According to r²SCAN, Sc3Pd2Au3 (space group P-62m) (remark: metallic, and in good metals electrons carry most of the heat) has a Pugh's ductility index (B/G) of 2.81, a longitudinal sound velocity of 4.07 km s⁻¹, a transverse wave speed c_T of 2.00 km s⁻¹, a mean sound velocity v_m of 2.25 km s⁻¹, a Debye temperature θ_D of 253 K and a theoretical minimum κ_L of 0.65 W/mK.
According to r²SCAN, orthorhombic LaSc2Mg intermetallic (space group Immm) has a mean atomic spin moment of scandium including its induced spin density of 0.42 μB.
According to r²SCAN, cubic NbMn2 intermetallic (space group Fd-3m) (remark: metallic, and in good metals electrons carry most of the heat) has a Pugh's ductility index (B/G) of 1.34, a longitudinal sound velocity of 5.19 km s⁻¹, a transverse wave speed c_T of 3.18 km s⁻¹, a mean sound velocity v_m of 3.51 km s⁻¹, a Debye temperature θ_D of 427 K and a theoretical minimum κ_L of 1.1 W/mK.
At the r²SCAN level, rhombohedral La4Zn3In intermetallic (space group R-3m) shows an elastic constant C11 of 85.7 GPa, an elastic constant C12 of 33.2 GPa, an elastic constant C13 of 27.6 GPa, an elastic constant C33 of 82.1 GPa, an elastic constant C44 of 20.1 GPa and an elastic constant C14 of -10.4 GPa.
According to r²SCAN, tetragonal CaIrGe3 (calcium iridium germanide) (space group I4mm) has a minimum Ir–Ge interatomic distance of 2.37 Å and a minimum Ca–Ge interatomic distance of 3.24 Å.
According to r2SCAN+U, rhombohedral Rb2CrU3O12 (rubidium chromium uranium oxide) (space group R-3m) has a net magnetization of 0.11 Bohr magnetons per atom.
According to r2SCAN+rVV10, triclinic C9H10Cl2N2 (space group P-1) has an average QTAIM atomic volume of C of 10.1 Å^3, an average QTAIM atomic volume of H of 4.5 Å^3, an average QTAIM atomic volume of N of 13.4 Å^3 and an average QTAIM atomic volume of Cl of 33.9 Å^3.
At the r2SCAN+U+rVV10 level, orthorhombic C3H7MnNO6 (space group Pna21) shows a pressure derivative of the band gap of -115 meV/GPa, a theoretical V(dE_g/dV) of 3.45 eV, a theoretical volume deformation potential of the minimum direct band gap of 3.70 eV, a normalized volume derivative of the magnetic moment, (V/M)(dM/dV) of 0.02 and a bulk modulus of elasticity of 30.1 GPa.
According to r2SCAN+rVV10, Rb2InSb2 (space group C2/m) has an In 5s projected DOS at the Fermi level (states/eV per In atom) of 0.11, an In 5p projected DOS at the Fermi level (states/eV per In atom) of 0.15, a Sb 5s projected DOS at the Fermi level (states/eV per Sb atom) of 0.017 and a Sb 5p projected DOS at the Fermi level (states/eV per Sb atom) of 0.50.
At the r²SCAN level, BaAg3F6 (space group Cmmm) shows a maximum integrated spin magnetization within an atomic sphere of 0.46 μB.
At the r²SCAN level, monoclinic Na2TlNpS4 (sodium thallium neptunium sulfide) (space group P2/m) shows an abs(m_spin) on Np (SOC) of 2.48 μB and an abs(m_spin) on S (SOC) of 0.11 μB.
At the r2SCAN+rVV10 level, orthorhombic Pb2Cs3Br3Cl4 (space group Immm) shows a mean atomic volume of 39.5 Å3/atom.
According to r2SCAN shifted to the HSE06 gap, orthorhombic CaEr2S4 (calcium erbium sulfide) (space group Pnma) (remark: 4f levels left out) has a theoretical absorption onset relative to the band gap of 0.82 eV, a threshold energy for direct absorption of 10 per micrometer of 3.92 eV, an α_dir(589 nm) of 0.00 per μm and an ideal solar cell efficiency η (thickness L = 0.5 μm, direct absorption) of 3.0 %.
At the r2SCAN+rVV10 level, orthorhombic K2ZrSe3 (potassium zirconium selenide) (space group Cmcm) shows a formation energy from the elements of -1.56 eV/atom.
According to r²SCAN, Li2BaMg2Ge2 (space group R-3m) has a volume-normalized absorption cross section of a small nanosphere in water (400–700 nm) of 9.9 μm²/μm³ and a volume-normalized absorption cross section of a small nanosphere in water (700–1350 nm) of 2.5 μm²/μm³.
According to r2SCAN+rVV10, C3H7N3O4S (space group P21/c) has an effective mass of electrons of 3.90 mₑ.
According to r²SCAN, hexagonal MnAu5 intermetallic (space group P-62m) has an electric field gradient V_zz at Mn of -0.53 ×10²¹ V/m², a Mn-site field-gradient asymmetry parameter of 0.42, a Mn quadrupolar coupling constant C_Q (absolute value) of 4.22 MHz and a max. NQR freq. (Mn) of 1.23 MHz.
At the r²SCAN level, Ag7SeS2F2 (space group Imm2) shows a formation energy from the elements of -0.41 eV/atom.
According to r²SCAN, orthorhombic Sc2AlGe2 (scandium aluminum germanide) (space group Immm) has a closest Ge–Ge contact distance of 2.50 Å, a minimum Al–Ge interatomic distance of 2.57 Å and a minimum Sc–Ge interatomic distance of 2.86 Å.
According to r²SCAN, tetragonal AgAu2O4 (silver gold oxide) (space group I41/a) has a m* of holes parallel to the (001) plane of 1.6 mₑ and an effective hole mass along the crystallographic c axis of 6.6 mₑ.
At the r2SCAN+rVV10 level, tetragonal In2GeTe4 (space group I-42m) shows a minimum In–Te interatomic distance of 2.82 Å and a minimum Ge–Te interatomic distance of 2.91 Å.
According to r²SCAN, tetragonal Ca2CoRu3Si4 (calcium cobalt ruthenium silicide) (space group P-4m2) has a bare Drude plasma energy of 3.16 eV, a lowest principal unscreened plasma frequency of 2.92 eV, a lowest bulk plasmon energy of 18.90 eV, a solar absorptivity of the opaque material of 49 %, a visible transmittance T_vis at a film thickness of 10 nm of 30 % and a width of the hyperbolic region of 0.00 eV.
At the r²SCAN level, LaZnC (space group C2/m) shows a carbon 2p occupation number per atom of 3.0 and an E_F-referenced center of mass of the occupied C 2p partial DOS of -4.31 eV.
At the r2SCAN+rVV10 shifted to the HSE06 gap level, monoclinic C8H16N2O2 (space group P21/c) shows a n (λ = 589 nm, E at 42° to c) of 1.57, a refractive index n_b at 589 nm of 1.58 and an index of refraction at 18° to the a-axis for a wavelength of 589 nm of 1.66.